{"compound": "amorphous HfO2 with 6.7 OH per nm²", "system": "reaction O-H* + BuCCH → O-(BuCCH·H)* (BuCCH = 1-hexyne), 1.19 nm² cell", "method": "r²SCAN+rVV10", "remark": "one patch of a glass that a learned potential made", "Bader charge of the reacting H atom at the transition state [e]": 0.61, "Bader charge of the reacting C atom at the transition state [e]": -0.42}
{"compound": "cubic Ge", "space_group": "Fd-3m", "system": "interstitial hydrogen atom at a 30° Shockley partial dislocation, Burgers vector 1/6⟨112⟩, line along ⟨110⟩, glide plane (111), core structure: glide set, with its core atoms paired along the line, one defect per 16.1 Å of line", "method": "DFT (r2SCAN)", "remark": "not checked against measurements", "transition level above the bulk valence band (+1/-1, at the core) [eV]": 0.17, "transition level above the bulk valence band (+1/-1, in the bulk) [eV]": 0.29}
{"compound": "underdense amorphous InGaZnO4 of density 4.75 g/cm³", "system": "Ga atom (bonded to 5 O at 1.85 to 2.02 Å), defect-free, melt-quenched sample 6", "method": "DFT (r2SCAN)", "remark": "such values missed their lab check; a learned potential made the glass", "quadrupole coupling C_Q of ⁷¹Ga [MHz]": -10.4, "field-gradient asymmetry η": 0.44}
{"compound": "amorphous Si3N4 with surface densities of 4.3 NH2 and 4.3 NH per nm²", "system": "reaction [C2H3O2]* + Hf(OtBu)4 → OtBu* + [C2H3O2]Hf(OtBu)3 (Hf(OtBu)4 = tetrakis(tert-butoxo)hafnium) at a full inhibitor layer of acetic acid (bound by AcOH + NH2* → C2H3O2* + NH3; 4.3 per nm²), less one molecule per cell,, 1.16 nm² periodic slab model", "method": "r²SCAN+rVV10", "remark": "an unconfirmed saddle; one patch of a glass that a learned potential made; the slab has a lower form", "Bader charge of the reacting Si atom at the transition state [e]": 3.07, "Bader charge of the reacting Hf atom at the transition state [e]": 2.69}
{"compound": "zincblende BP", "system": "N interstitial (N_i)", "method": "DD-RSH-CAM", "distance from the N atom to its nearest neighbour, B (charge +1) [Å]": 1.40, "distance from the N atom to its nearest neighbour, B (charge -1) [Å]": 1.39}
{"compound": "amorphous HfO2/amorphous Al2O3 heterostructure", "system": "O atom (bonded to 2 Hf at 1.93 to 1.95 Å with an angle of 149°; 5.7 Å from the defect's centre; 4.8 Å into the amorphous HfO2 from the interface) at an O vacancy (charge 0; 1.7 Å into the amorphous HfO2 from the interface) in a stack", "method": "PBEsol ΔSCF on HSE06 geometries", "remark": "atoms' shifts narrowly missed their lab check; one small model of the interface", "core-level O 1s binding-energy shift (relative to the same atom without the defect) [eV]": 0.13, "initial-state part of the O 1s shift (relative to the same atom without the defect) [eV]": 0.09, "final-state (screening) part of the O 1s shift (relative to the same atom without the defect) [eV]": 0.04}
{"compound": "dissociative electron attachment to gas-phase Nb(SiH3)F4 yielding F⁻ and Nb(SiH3)F3", "method": "PBE0-D3(BJ)//ωB97X-D3(BJ)", "remark": "not checked against measurements", "thermochemical threshold energy at 0 K [eV]": 1.89}
{"compound": "fluorinated cubic bixbyite In2O3(111), with 3.4 bridging F per nm², after replacing 1.1 O per nm² by 2 F each", "system": "in-plane supercell area: 1.78 nm2", "method": "r²SCAN+rVV10", "highest occupied level of the slab's upper half (relative to vacuum) [eV]": -7.38, "lowest unoccupied level of the slab's upper half (relative to vacuum) [eV]": -5.52}
{"compound": "unpassivated, adsorbate-free Si(001) surface, 2×1", "system": "reaction PH3(g) → PH2* + H* (dissociative adsorption; PH2 goes to the Si atom and H to the Sb atom) at the two atoms of one dimer (bare Si and bare Sb), 2.36 nm² simulation cell", "method": "rev-vdW-DF2//r²SCAN+rVV10", "remark": "not checked against measurements; the adsorbed state is at another site", "adsorption energy before reaction (negative if bound) [eV]": -1.07}
{"compound": "Al2O3 on Al0.25Ga0.75N(0001)", "system": "O vacancy (charge 0; 3.9 Å into the amorphous Al2O3 from the interface at the N face (000-1) of Al0.25Ga0.75N; nearest its centre are Al at 1.8 Å, Al at 2.0 Å and Al at 2.1 Å) in a stack", "method": "PBEsol on HSE06 geometries", "remark": "atoms' shifts narrowly missed their lab check; one small model of the interface; the glass has partly ordered", "initial-state O 1s binding-energy shift caused by the defect (one atom 3.3 Å from the defect's centre) [eV]": -0.04, "initial-state O 1s binding-energy shift caused by the defect (one atom 3.4 Å from the defect's centre) [eV]": 0.03, "initial-state O 1s binding-energy shift caused by the defect (one atom 3.5 Å from the defect's centre, the lower in value of 2 sorts there) [eV]": -0.06, "initial-state O 1s binding-energy shift caused by the defect (one atom 3.5 Å from the defect's centre, the higher in value of 2 sorts there) [eV]": 0.00}
{"compound": "hexagonal Zr4Al3", "space_group": "P6/mmm", "system": "off-stoichiometric, +0.2 at.% Al", "method": "r²SCAN + transition-state theory with r²SCAN vibrations", "remark": "this method missed its lab check on diffusion in compounds; leaves out a mechanism that could be faster; a lower path may exist", "Arrhenius activation energy at 300 °C of the net-transport (not tracer) diffusivity of whole formula units (in the basal plane) [eV]": 4.59, "log10 of the net-transport (not tracer) diffusivity of whole formula units in cm²/s at 100 °C (in the basal plane)": -63.7, "log10 of the net-transport (not tracer) diffusivity of whole formula units in cm²/s at 300 °C (in the basal plane)": -42.1, "log10 of the net-transport (not tracer) diffusivity of whole formula units in cm²/s at 400 °C (in the basal plane)": -36.1, "prefactor of the net-transport (not tracer) diffusivity of whole formula units (in the basal plane) [cm²/s]": 0.02, "activation volume of the net-transport (not tracer) diffusivity of whole formula units (in the basal plane) [atomic volumes]": 1.00}
{"compound": "cubic BN", "space_group": "F-43m", "system": "B vacancy (V_B), ground-state structure at each charge state q", "method": "hybrid DFT (HSE06)", "remark": "not checked against measurements", "lowest principal value of the elastic dipole (positive if it expands the crystal) (charge -2, Fermi level at the valence band top) [eV]": 0.2, "middle principal value of the elastic dipole (positive if it expands the crystal) (charge -2, Fermi level at the valence band top) [eV]": 9.5, "highest principal value of the elastic dipole (positive if it expands the crystal) (charge -2, Fermi level at the valence band top) [eV]": 9.5}
{"compound": "amorphous In-Ga-Zn oxide (In:Ga:Zn = 1:3:6)", "system": "O atom (bonded to 1 In, 1 Ga and 2 Zn at 1.85 to 2.24 Å), defect-free, quenched sample 2", "method": "LAK on r²SCAN geometries", "remark": "such values missed their lab check; a learned potential made the glass", "quadrupole coupling C_Q of ¹⁷O [MHz]": -1.98}
{"compound": "SiClN(CH3)2* → N(CH3)2* + SiCl* on Co/Si-terminated CoSi(100)", "method": "harmonic transition-state theory on rev-vdW-DF2", "remark": "this method missed its lab check on barriers", "log10 of the forward rate constant in s⁻¹ (200 °C)": 3.9, "log10 of the forward rate constant in s⁻¹ (300 °C)": 5.5, "log10 of the forward rate constant in s⁻¹ (400 °C)": 6.7, "log10 of the backward rate constant in s⁻¹ (300 °C, per site at unit coverages)": 6.3}
{"compound": "the reaction Al(C2H5)3F* → Al(C2H5)2F* + C2H5* on Al/Rh-terminated RhAl(110)", "method": "harmonic transition-state theory on optB88-vdW//rev-vdW-DF2", "remark": "the same calculation in rev-vdW-DF2 missed its lab check on barriers; a bond is so stretched that an adsorbate may be little more than its pieces", "log10 of the forward rate constant in s⁻¹ (200 °C)": 12.4, "log10 of the forward rate constant in s⁻¹ (300 °C)": 12.6, "log10 of the forward rate constant in s⁻¹ (400 °C)": 12.7}
{"compound": "the gas-phase dissociation TaF4(SMe) → TaF3(SMe) + F", "method": "r²SCAN-D4//ωB97X-D3(BJ)", "remark": "not checked against measurements", "bond dissociation energy at 0 K [eV]": 6.04}
{"compound": "ZrSiO4", "space_group": "I41/amd", "system": "vacancy of Zr, charge -4", "method": "DFT (r2SCAN)", "Bader charge of O (mean over 4 atoms 2.2 Å from the defect's centre) [e]": -1.44, "Bader charge of O (mean over 4 atoms 2.5 Å from the defect's centre) [e]": -1.45, "Bader charge of Si (mean over 2 atoms 3.0 Å from the defect's centre) [e]": 3.19, "Bader charge of Zr (mean over 4 atoms 3.5 Å from the defect's centre) [e]": 2.72, "Bader charge of Si (mean over 2 atoms 3.7 Å from the defect's centre) [e]": 3.17}
{"compound": "vanadium on S's site in free-standing monolayer 2H-MoS2", "method": "r²SCAN+rVV10+SOC", "remark": "such values missed their lab check", "transition level above valence band (+1/0) [eV]": 0.28, "transition level below conduction band (+1/0) [eV]": 1.45, "transition level relative to the vacuum level (+1/0) [eV]": -5.85, "transition level above valence band (0/-1) [eV]": 1.61, "transition level below conduction band (0/-1) [eV]": 0.12, "transition level relative to the vacuum level (0/-1) [eV]": -4.51}
{"compound": "surface reaction CH2C(C)C(CH3)CO* + O* ⟶ CHC(C)C(CH3)CO* + OH* on the Ru(10-15) slab", "method": "harmonic transition-state theory on rev-vdW-DF2", "remark": "this method missed its lab check on barriers; the barrier may be far too high, as the path may not begin at the reactant's lowest pose", "log10 of the forward rate constant in s⁻¹ (200 °C, per site at unit coverages)": -10.4, "log10 of the forward rate constant in s⁻¹ (300 °C, per site at unit coverages)": -6.2, "log10 of the forward rate constant in s⁻¹ (400 °C, per site at unit coverages)": -3.3, "log10 of the backward rate constant in s⁻¹ (300 °C, per site at unit coverages)": -2.4}
{"compound": "MoCl5* + H* → MoCl4* + HCl* on Si-terminated Mo5Si3(110)", "method": "harmonic transition-state theory on optB88-vdW//rev-vdW-DF2", "remark": "the same calculation in rev-vdW-DF2 missed its lab check on barriers; a bond is so stretched that an adsorbate may be little more than its pieces; only an estimate, as no saddle converged; further bonds break past the saddle", "log10 of the backward rate constant in s⁻¹ (300 °C, per site at unit coverages)": -0.4}
{"compound": "diamond (C)", "system": "complex of a single vacancy and a H interstitial (V_C–H_i), charge 0, spin 3/2, about C3v symmetry, nucleus: C with 3 C at 1.49 Å, with the most spin, mean of 3 alike", "method": "hybrid DFT (HSE06)", "remark": "a state with opposed spins is lower; not HSE06's ground state", "principal ¹³C hyperfine value (smallest in size) [MHz]": 39.4, "principal ¹³C hyperfine value (middle in size) [MHz]": 39.5, "principal ¹³C hyperfine value (largest in size) [MHz]": 114, "core-polarization part of the isotropic ¹³C hyperfine coupling [MHz]": -28.4}
{"compound": "reaction EtCpH* → (EtCp)* + H* on Ni/Si-terminated NiSi(111)", "system": "EtCpH: 1-ethylcyclopentadiene", "method": "harmonic transition-state theory on rev-vdW-DF2", "remark": "this method missed its lab check on barriers", "log10 of the forward rate constant in s⁻¹ (200 °C)": 7.8, "log10 of the forward rate constant in s⁻¹ (300 °C)": 8.7, "log10 of the forward rate constant in s⁻¹ (400 °C)": 9.4, "log10 of the backward rate constant in s⁻¹ (300 °C, per site at unit coverages)": 3.4, "log10 of the reaction probability per collision from the gas (300 °C)": 0.0}
{"compound": "the gas-phase abstraction Rh(Me-amd)(CO)2 + OH → Rh(CH3NC(CH2)NCH3)(CO)2 + H2O", "system": "Me-amd: N,N'-dimethylacetamidinate", "method": "transition-state theory with Eckart tunneling on r²SCAN-D4//ωB97X-D3(BJ)", "remark": "not checked against measurements; overstated, as the saddle lies below the reactants", "log10 of the rate constant in cm³ molecule⁻¹ s⁻¹ (100 °C, high-pressure limit)": -9.3, "log10 of the rate constant in cm³ molecule⁻¹ s⁻¹ (200 °C, high-pressure limit)": -9.8, "log10 of the rate constant in cm³ molecule⁻¹ s⁻¹ (300 °C, high-pressure limit)": -10.5, "log10 of the rate constant in cm³ molecule⁻¹ s⁻¹ (400 °C, high-pressure limit)": -11.0}
{"compound": "dissociative electron attachment to gas-phase GeBrI yielding I⁻ and GeBr", "method": "PBE0-D3(BJ)//ωB97X-D3(BJ)", "remark": "not checked against measurements", "thermochemical threshold energy at 0 K [eV]": -0.17}